DFT results

Crystal, Symmetry, Theory, Remark, Formation enthalpy [eV per atom]
Lu₈Si₅C, I-4, LDA, doubtful: it includes the strain energy of another functional's geometry, -0.58